DFT results

With HSEsol, we obtain for the (110) surface of KI (space group Pm-3m) (9.2 Å film) a calculated bandgap energy of 3.89 eV. As measured, bulk KI (Fm-3m) has a band gap of 6.3 eV.